Calculated properties

Task: estimate the PBEsol result for a lone W adatom on the Co-alloyed Ru(0001) surface, with Co in 25% of top-layer sites (remark: the added element's arrangement is assumed).
Answer: nearest-neighbour distance to Ru at the preferred adsorption site 2.33 Å, adatom height at the lowest-energy site, relative to the outermost atom of the clean surface 1.71 Å, Bader charge at the preferred adsorption site 0.47 e and magnitude of the Hirshfeld atomic spin population N↑ − N↓ of the adatom at the minimum-energy site 0.02 μ_B